Simulation summary

According to PBEsol, Cs$_{2}$Pb$_{2}$Se$_{4}$Sr (space group #12) (under biaxial strain of -1.5% in the (001) plane) (remark: without LO-TO splitting) has a highest zone-center phonon frequency of 177 cm-1. According to PBEsol, Rh3Cu6InSn2 (space group C2/m) (+4.5% shear strain between [010] and [100]) (remark: without LO-TO splitting) has a highest zone-center phonon frequency of 241 cm-1. At the HSE12 level, C$_{2}$La$_{2}$Ni (space group #139) (remark: without LO-TO splitting) shows a highest zone-center phonon frequency of 697 cm-1. At the LDA level, S$_{4}$SeSn (space group #10) (remark: without LO-TO splitting) shows a highest zone-center phonon frequency of 351 cm-1.